Calculated properties

We ran rev-vdW-DF2 on In_6 on clean Ge(100)-p(2×2) with buckled dimers (adsorbed without reacting with the surface) (remark: the same calculation in r2SCAN+rVV10 missed its lab check; the flat form isn't level) and found that its heaped or upright form energy, taken relative to the flat-lying form is 0.67 eV.
When the etch step (*N)2Si(OH)2 + H2O(g) → (*N)Si(OH)3 + *NH (H2O breaking the Si-N back bond, with a neighbouring group of the surface as the proton's relay; once the site has reacted with 1 H2O) on amorphous Si3N4 with 4.3 NH2 and 4.3 NH per nm² (at the Si that starts bonded to O at 1.65, O at 1.66, N at 1.74 and N at 1.74 Å, whose 1.74 Å bond breaks, 1.16 nm² cell) is calculated with r²SCAN+rVV10 (remark: its edge-sharing tetrahedra may be unusually reactive; one patch of a glass that a learned potential made; one site of one small amorphous model; the surface is metastable, as it has a lower form), the Δμ_⊥ per cell (initial surface → adsorbed products, outward positive) is -0.16 e Å.
We ran harmonic transition-state theory on rev-vdW-DF2 on HCOOH* → HCOO* + H* on Ru(10-15) at a p-cymene precoverage of 0.6 nm⁻² (1.69 nm² cell, cymene: p-cymene) (remark: this method missed its lab check on clean surfaces' barriers; an adsorbed state may be short-lived; the search may have missed a lower arrangement of the layer) and found that its log10 k_f(200 °C) in s⁻¹ is 9.4, its log10 k_f(300 °C) in s⁻¹ is 10.0 and its log10 k_f(400 °C) in s⁻¹ is 10.5.
We ran r²SCAN+rVV10 on the reaction Zr-O + NH3 → Zr-NH2 + H-O of one molecule with one Zr-O bond in Zr2Al2O7 with an amorphous structure (at one 2.17 Å bond picked for a low transition state, with the attacked Zr bonded to 7 O, and the leaving O to 1 Al and 2 Zr at angles of 99° and 138° to the bond, at the transition state) (remark: a learned potential made the glass; the attacked bond doesn't fully break) and found that its Bader charge on Zr at the site of attack is 2.64 e, its Bader charge on the leaving O atom is -1.44 e, its net Bader charge on the reacting molecule's N is -1.48 e and its Bader charge of the transferred hydrogen is 0.60 e.
When the band of the Si-O stretch of O bonded to Hf and Si (mixed with the Hf-O stretch of O bonded to Hf and Si; one mode per cell) at the reacting site before the step O-Hf(OMe)3* → O-HfH(OMe)2* + H2C=O (earlier: Hf(OMe)4 monomer binds at O-H and loses OMe as MeOH) on α-cristobalite SiO2(101) with a single-silanol density of 4.9 nm⁻² (1.6 nm² supercell) is calculated with rev-vdW-DF2 (remark: such values missed their lab check in r2SCAN+rVV10), the ν̃_harm is 1009 cm⁻¹.
When manganese at the lead position in rock-salt PbSe (Fm-3m) (each chemical potential set to the energy per atom of the pure element) is calculated with DFT-HSE06 (remark: a hybrid suits this metal reservoir poorly; not checked against measurements), the midgap formation energy is -1.07 eV, the most stable charge state with the Fermi level at midgap is 0.00 e and the formation energy at the VBM for charge state 0 is -1.07 eV.
We ran DFT-HSE06 on La on Hf's site next to Y on Zr's site in HfZrO4 (Pc) (polar orthorhombic phase, Hf and Zr in alternate (001) planes, charge -1, spin 1/2, about C1 symmetry, nucleus: Zr with 7 O at 2.04 to 2.22 Å, 3.19 Å from the atom with the most spin) (remark: this charge is never the stable one; the defect's images may have set the spin's place; the isotropic part is numerically unsure by about 3 MHz; the isotropic part lacks core polarization) and found that its isotropic ⁹¹Zr HFCC is 5.77 MHz.
We ran DFT-r2SCAN on gold at the gallium position in zinc-blende GaAs (F-43m) (neutral defect with 2 unpaired electrons) (remark: rough, as its electronic state depends on the k-points) and found that its nearest-neighbor Au–As distance is 2.47 Å and its distance from Au to each of its 2nd to 4th closest As neighbours is 2.52 Å.
When C on O's site next to Mg on Zr's site in monoclinic ZrO2 (P21/c) (in its lowest form at each charge) is calculated with DFT-r2SCAN (remark: not checked against measurements), the V_rel (q = 0) is 2.8 Å^3.
When gaseous NbF2Cl2 (name: dichlorodifluoroniobium) is calculated with G0W0@ωB97X-D3(BJ)//ωB97X-D3(BJ) (remark: not checked against measurements), the electron binding energy of occupied level 13, numbered downward from the highest with degenerate levels taken together is 24.9 eV, the electron binding energy of occupied level 14, numbered downward from the highest with degenerate levels taken together is 35.9 eV and the electron binding energy of occupied level 15, numbered downward from the highest with degenerate levels taken together is 36.7 eV.
We ran HSE06 on r²SCAN geometries on a Zn atom (bonded to 4 O at 1.93 to 2.10 Å) in non-crystalline In-Zn oxide of metal composition In:Zn = 1:3 (quenched sample no. 6, free of defects) (remark: such values missed their lab check; a learned potential made the glass) and found that its C_Q (e²qQ/h) of ⁶⁷Zn is 22.7 MHz.
When zirconium diffusing by the vacancy mechanism in orthorhombic Mo2C (Pbcn) (substituting for Mo, with an Mo vacancy partner, cell setting a < c < b) is calculated with PBEsol on r²SCAN geometries (remark: not checked against measurements), the impurity–vacancy binding energy (positive if attractive) is 0.05 eV.
When N2O on the hydroxylated (001) facet of monoclinic-phase HfO2 bearing 7.6 bridging OH nm⁻² (adsorbed without dissociation, 0.95/nm²) is calculated with rev-vdW-DF2//r²SCAN+rVV10 (remark: not checked against measurements), the E_ads (negative for stable adsorption) is -0.27 eV.
We ran r²SCAN+rVV10 on a C atom (bonded to O and 2 C) of intact adsorbed acetone on pristine anatase TiO2(101) (θ = 0.86 nm⁻²) and found that its d_C-O is 1.23 Å, its d_C-C is 1.49 Å and its height relative to the topmost heavy atom of the surface before adsorption is 2.0 Å.
We ran HSE06 on r²SCAN geometries on an In atom (bonded to 6 O; 2.61 Å from the defect) at interstitial H (charge +1; as a hydroxyl; nearest metals Ga at 2.5 Å, In at 2.6 Å, In at 2.6 Å, In at 2.9 Å and In at 3.1 Å) in amorphous In-Ga-Zn oxide (In:Ga:Zn = 5:1:3) (remark: such values missed their lab check, which had only other elements; a learned potential made the glass) and found that its ¹¹⁵In NMR quadrupolar coupling parameter C_Q is 123 MHz.
When the ligand transfer F* + AlCl(CH3)2 → Cl* + AlF(CH3)2, which hands Cl to a top Ga atom (originally bonded to 3 F and 2 O) on fluorinated β-Ga2O3(010), with 11.6 F per nm² (1.37 nm² cell) is calculated with RPBE//r²SCAN+rVV10 (remark: not checked against measurements; the surface is metastable, as it has a lower form), the energy of the most stable bound state found, relative to the separated reactants is -1.46 eV.